First-principles data

formula  symmetry  method  calculated minimum direct band gap [eV]
Cs2HfS3  P21/m, No. 11  HSE06@PBE  2.535